Calculations on initially bare rutile SnO2(110), after replacing 0.8 O per nm² by S (cell area 1.29 nm²) with r²SCAN+rVV10 (remark: from a provisional projection; sensitive to the slab's thickness) yield an initial mean ICOHP of intact Sn–O backbonds, surface Sn later bonded to 1 added S of -4.31 eV and a final-state average ICOHP of the unbroken back bonds to O of surface Sn atoms having 1 added S neighbours of -4.28 eV.
Calculations on a-SiO2 with free OH groups (restructured, HF uptake of 1.4 molecules nm⁻²) (cell area 1.45 nm²) with r²SCAN+rVV10 (remark: a rebuilt layer, which a real surface needn't reach; from a provisional projection; one patch of a glass that a learned potential made) yield an initial mean ICOHP of intact Si–O backbonds, surface Si later bonded to 1 added F of -8.95 eV and a final-state average ICOHP of the unbroken back bonds to O of surface Si atoms having 1 added F neighbours of -8.96 eV.
With r²SCAN+rVV10, we obtain for a rearranged form of bare β-Ga2O3(010), after adsorbing 20.4 H per nm² (1.37 nm² cell) (remark: a rebuilt layer, which a real surface needn't reach; from a provisional projection) an initial mean ICOHP of the Ga–O back bonds that survive modification, for surface Ga that ends up lifted and bonded to 3 added H of -3.98 eV and an ICOHP on the modified surface averaged over the intact backbonds to O neighbors of a raised surface Ga bearing 3 added H of -4.06 eV.
With r²SCAN+rVV10, we obtain for initially bare monoclinic WO3(001), after replacing 1.8 O per nm² by S (1.08 nm² cell) (remark: from a provisional projection) an initial mean ICOHP of intact W–O backbonds, surface W later bonded to 1 added S of -5.45 eV and a final-state average ICOHP of the unbroken back bonds to O of surface W atoms having 1 added S neighbours of -5.48 eV.
Calculations on initially bare hexagonal La2O3(0001), after adsorbing 3.3 HCl per nm² (1.20 nm² cell) with r²SCAN+rVV10 (remark: a rebuilt layer, which a real surface needn't reach; from a provisional projection) yield an initial mean ICOHP of intact La–O backbonds, surface La later bonded to 1 added Cl of -3.28 eV and a final-state average ICOHP of the unbroken back bonds to O of surface La atoms having 1 added Cl neighbours of -3.12 eV.